Q: What does r²SCAN+rVV10 on r²SCAN geometries give for (100) cleavage with C occupying interstitial sites on the fracture plane in cubic Mo in Im-3m (2.52 C per nm² or 1 per 4 primitive cells of the plane, neutral cell, cut between atomic planes 1.58 Å apart) (remark: not checked against measurements; r2SCAN probably overstates the clean faces' magnetism)?
A: The change in the rigid work of separation per C atom (from the pure crystal's) is -1.80 eV, the peak traction (in rigid separation, estimated at r2SCAN's peak opening) is 41.8 GPa and the relative change in the peak traction (from the pure crystal's, estimated at r2SCAN's peak opening) is -6.2 %.